Compound; Space group; Case; Functional; Remark; Result; experiment
wurtzite InAs; P63mc; -; PBE+D3(BJ); -; frequency of the lowest Γ-point optical mode (negative values denote imaginary frequencies) 35.59 cm-1; -
zinc-blende BP; F-43m; +0.8% biaxial strain in the (001) plane; GGA-PBE; -; ε_s 9.3; unstrained BP (cubic, F-43m): static permittivity 11 (298 K)
orthorhombic Hf3O8Ti; Pmm2; -; LAK; doubtful: it includes the strain energy of another functional's geometry; energy difference ΔE with respect to the Immm ordered configuration 2.674 meV per atom; -
hexagonal MoS4W; P-6m2; -; PBE+D3(BJ); -; "crystal density 6.513 g/cm³; average nearest-neighbor distance 2.403 Å; lattice parameter a 3.151 Å; c 12.10 Å; mean Mo-site bond distance (CN = 6) 2.399 Å"; -
GaAlN2; I41/amd; -; LDA; doubtful: it includes the strain energy of another functional's geometry; E_f -0.94 eV per atom; -
zinc-blende GaBi; F-43m; +0.5% uniaxial strain along [110]; GGA-PBEsol; -; mean atomic volume 31.7 Å³/atom; -
trigonal Pb3S2Se; P-3m1; +0.75% uniaxial strain along [0001]; SevenNet-0 (machine-learned potential); -; "E_strained − E_unstrained 0.174 meV per atom; applied uniaxial stress (σ > 0 for tension) 0.266 GPa"; -
monoclinic MoS5SeW2; Cm; -1% uniaxial strain along [010]; GFN1-xTB (tight binding); -; effective mass of electrons 0.92 m0; -
tetragonal Al2O6SrTi; P4/mmm; -; GGA-PBE; -; effective mass of electrons 0.92 m0; -
GeSiO4; P321; +1% biaxial strain in the (0001) plane; r²SCAN; -; mean atomic volume 17.0 Å³/atom; -
tetragonal CuMnTe2; P4/mmm; -; GGA-PBE; -; magnetic moment per atom 1.02 μB per atom; -
tetragonal Cl5Li2Lu; I4/m; -; HSE06@PBE; -; calculated band-gap energy 6.45 eV; -
orthorhombic HfSi8Ti7; Pmmm; -0.8% uniaxial strain along [010]; PET-MAD-S 1.6 (machine-learned potential); -; mean atomic volume 14.8 Å³/atom; -
K2SnBr6; P21/c; -; vdW-DF-C09; doubtful; harmonic average of the effective mass of holes over crystal directions 4.325 m0; -
tetragonal F2Pb; P41212; on the lattice of SnF2; GGA-PBEsol; -; "frequency of the lowest Γ-point optical mode (negative values denote imaginary frequencies) 24.18 cm-1; ⟨ε_∞⟩ 3.497; long-wavelength index of refraction (isotropic average) 1.870; optical birefringence (extraordinary minus ordinary) 0.031"; "unstrained F2Pb (fluorite, Fm-3m): electronic permittivity 2.9 (approximate value); unstrained F2Pb (phase not stated): refractive index 1.7 (infrared)"
cubic MnZn; Pm-3m; -1% biaxial strain in the (110) plane; r²SCAN; -; magnetic moment per atom 1.90 μB per atom; -
monoclinic Ge8SiSn; Cm; +3% biaxial strain in the (001) plane; GGA-PBEsol; -; mean atomic volume 24.5 Å³/atom; -
SnGeO4; Cmmm; -1.5% uniaxial strain along [001]; rigid-ion Morse (force field); -; "E_strained − E_unstrained 2.869 meV per atom; applied uniaxial stress (σ > 0 for tension) -5.809 GPa"; -
ScIn3N4; Pm-3m; -; GGA-PBE; -; frequency of the lowest Γ-point optical mode (negative values denote imaginary frequencies) 110.7 cm-1; -
InGaAs2; P3m1; +1.5% biaxial strain in the (11-20) plane; PET-OMat-S+D3(BJ) (machine-learned potential); without LO-TO splitting; highest-frequency Γ mode without LO–TO splitting 234 cm-1; -
tetragonal PbScY; I4/mmm; -1.5% biaxial strain in the (001) plane; LDA; -; density of states within about 0.2 eV of the Fermi energy 1.425 states/eV per atom; -
orthorhombic InN3Sc2; Immm; +1.2% biaxial strain in the (001) plane; GGA-PBEsol; -; calculated direct gap E_g,dir 1.655 eV; -
YCrO3; Pnma; +2% biaxial strain in the (100) plane; GGA-PBEsol; not the ground state; calculated band-gap energy 1.13 eV; -
trigonal Ga6In2Se5Te3; P3m1; at 0.5 GPa; PBE+D3(BJ); -; mean atomic volume 27.2 Å³/atom; -
rhombohedral GaInNSb; R3m; -; optB86b-vdW; -; density of states within about 0.2 eV of the Fermi energy 0.250 states/eV per atom; -
orthorhombic CuGaSe2; Pmn21; +2% biaxial strain in the (100) plane; LDA; -; "density of states within about 0.2 eV of the Fermi energy 0.065 states/eV per atom; E_strained − E_unstrained 6.477 meV per atom; mean biaxial stress (tension positive) 2.426 GPa"; -
SrBi2O6; P-31m; -; GGA-PBEsol; -; "frequency of the lowest Γ-point optical mode (negative values denote imaginary frequencies) 81.73 cm-1; ⟨ε_∞⟩ 4.470; long-wavelength index of refraction (isotropic average) 2.114"; -
tetragonal HfSe4Zr; P-4m2; at 2 GPa; GGA-PBEsol; -; volumetric change -2.156 %; -
delta2-MoN; -; at 10 GPa; GGA-PBE; -; volumetric change -2.678 %; -
Si3Ge2Sn; P3m1; +1% uniaxial strain along [1-100]; GFN1-xTB (tight binding); -; mean atomic volume 24.2 Å³/atom; -
Cu6RuPdN2; P4/mmm; -; LDA; -; "density of states within about 0.2 eV of the Fermi energy 0.565 states/eV per atom; near-E_F spin polarization -53.07 %; maximum local spin moment 1.136 μB"; -
orthorhombic Ge4NbTi; F222; -; GGA-PBE; -; longest center-to-vertex distance in the Nb coordination polyhedron 2.910 Å; -